PBEsol on r2SCAN geometries gives ruthenium diffusion via vacancies in Al₂Cu [#140] (on Al's site, paired with a vacancy of Al) (remark: the same calculation in r2SCAN missed its lab check; an upper bound) an Ea for diffusion at constant cv of 0.92 eV.
optB86b-vdW on r2SCAN geometries gives Mo migration by the vacancy mechanism in WC [P-6m2] (on W's site, paired with a vacancy of W) (remark: the same calculation in r2SCAN missed its lab check) an Ea for diffusion at constant cv of 3.91 eV.
PBEsol on r2SCAN geometries gives Al migration by the vacancy mechanism in RuTi [Pm-3m] (on Ru's site, paired with a vacancy of Ru) (remark: the same calculation in r2SCAN missed its lab check; a structure wasn't relaxed in its final electronic state; an upper bound) an Ea for diffusion at constant cv of 4.18 eV.
PBEsol on r2SCAN geometries predicts that vacancy-mediated nickel diffusion on the tantalum sublattice in Ta₄N₃ [#139] (an ordered alloy) (remark: the same calculation in r2SCAN missed its lab check) has an Ea for diffusion at constant cv of 3.73 eV.
RPBE on r2SCAN geometries predicts that lithium diffusion via vacancies in ZrN [#225] (on Zr's site, paired with a vacancy of Zr) (remark: the same calculation in r2SCAN missed its lab check) has an Ea for diffusion at constant cv of 3.15 eV.
optB86b-vdW on r2SCAN geometries predicts that ruthenium diffusion via vacancies in NbC [#225] (on Nb's site, paired with a vacancy of Nb) (remark: the same calculation in r2SCAN missed its lab check) has an Ea for diffusion at constant cv of 4.23 eV.
optB86b-vdW on r2SCAN geometries predicts that W migration by the vacancy mechanism in RuAl [Pm-3m] (on Al's site, paired with a vacancy of Al) (remark: the same calculation in r2SCAN missed its lab check; the vacancy wasn't relaxed in its final electronic state) has an Ea for diffusion at constant cv of 4.37 eV.
r2SCAN gives tungsten diffusion via vacancies in TaC [#225] (on Ta's site, paired with a vacancy of Ta) (remark: this method missed its lab check) an Ea for diffusion at constant cv of 4.83 eV.
r2SCAN gives cobalt diffusion via vacancies in TiB₂ [#191] (on Ti's site, paired with a vacancy of Ti) (remark: this method missed its lab check; may not be converged with the cell's size) an Ea for diffusion at constant cv of 4.91 eV.
PBEsol on r2SCAN geometries gives aluminum diffusion via vacancies in TaN [#187] (on N's site, paired with a vacancy of N) (remark: the same calculation in r2SCAN missed its lab check; may not be converged with the cell's size; an upper bound) an Ea for diffusion at constant cv of 2.97 eV.
PBEsol on r2SCAN geometries predicts that lanthanum diffusion via vacancies in Al₃Ti [#139] (on Al's site, paired with a vacancy of Al) (remark: the same calculation in r2SCAN missed its lab check) has an Ea for diffusion at constant cv of 0.68 eV.
r2SCAN predicts that ruthenium diffusion via vacancies in NbN [#187] (on N's site, paired with a vacancy of N) (remark: this method missed its lab check; may not be converged with the cell's size; a lower path may be missing) has an Ea for diffusion at constant cv of 1.61 eV.
RPBE on r2SCAN geometries gives gold diffusion via vacancies in MoSi₂ [#139] (on Si's site, paired with a vacancy of Si) (remark: the same calculation in r2SCAN missed its lab check; may not be converged with the cell's size) an Ea for diffusion at constant cv of 0.82 eV.
optB86b-vdW on r2SCAN geometries gives Ru migration by the vacancy mechanism in WSi2 [I4/mmm] (on W's site, paired with a vacancy of W) (remark: the same calculation in r2SCAN missed its lab check; may not be converged with the cell's size; an upper bound) an Ea for diffusion at constant cv of 6.25 eV.
RPBE on r2SCAN geometries predicts that Li migration by the vacancy mechanism in TiSi2 [Fddd] (on Si's site, paired with a vacancy of Si, axes a < b < c) (remark: the same calculation in r2SCAN missed its lab check) has an Ea for diffusion at constant cv of 0.59 eV.
optB86b-vdW on r2SCAN geometries predicts that gold diffusion via vacancies in TaSi₂ [#180] (on Si's site, paired with a vacancy of Si) (remark: the same calculation in r2SCAN missed its lab check) has an Ea for diffusion at constant cv of 0.81 eV.
PBEsol on r2SCAN geometries predicts that manganese diffusion via vacancies in AlNi [#221] (on Ni's site, paired with a vacancy of Ni) (remark: the same calculation in r2SCAN missed its lab check; an upper bound) has an Ea for diffusion at constant cv of 2.64 eV.
r2SCAN gives molybdenum diffusion via vacancies in NiSi [#62] (on Ni's site, paired with a vacancy of Ni, axes b < a < c) (remark: this method missed its lab check) an Ea for diffusion at constant cv of 1.91 eV.
optB86b-vdW on r2SCAN geometries predicts that Al migration by the vacancy mechanism in TiN [Fm-3m] (on Ti's site, paired with a vacancy of Ti) (remark: the same calculation in r2SCAN missed its lab check) has an Ea for diffusion at constant cv of 3.69 eV.
r2SCAN predicts that platinum diffusion via vacancies in TiC [#225] (on C's site, paired with a vacancy of C) (remark: this method missed its lab check) has an Ea for diffusion at constant cv of 2.59 eV.
PBEsol on r2SCAN geometries predicts that silicon diffusion via vacancies in AlTi₂C [#194] (on Al's site, paired with a vacancy of Al) (remark: the same calculation in r2SCAN missed its lab check) has an Ea for diffusion at constant cv of 0.81 eV.
r2SCAN gives cobalt diffusion via vacancies in Ti₃SiC₂ [#194] (on Si's site, paired with a vacancy of Si) (remark: this method missed its lab check; a lower path may be missing) an Ea for diffusion at constant cv of 0.68 eV.
RPBE on r2SCAN geometries gives molybdenum diffusion via vacancies in Ta₂N [#162] (on Ta's site, paired with a vacancy of Ta) (remark: the same calculation in r2SCAN missed its lab check) an Ea for diffusion at constant cv of 3.22 eV.
PBEsol on r2SCAN geometries gives vacancy-mediated silver diffusion on the titanium sublattice in Ti₂CN [#141] (an ordered alloy) (remark: the same calculation in r2SCAN missed its lab check) an Ea for diffusion at constant cv of 3.58 eV.